First-principles data

cubic diamond (C), nearest-neighbor N_C–N_C pair, charge +1, spin 1/2, about D3d symmetry, nucleus: C with 4 C at 1.53 to 1.54 Å, 2.37 Å from the atom with the most spin, mean of 6 alike
functional: DD-PBE0 on HSE06 geometries
A_iso(¹³C): 12.4 MHz
axial component b of the carbon-13 hyperfine tensor (A∥ = a + 2b): 2.23 MHz
spin density integrated over the atom's Voronoi cell: 0.016 electrons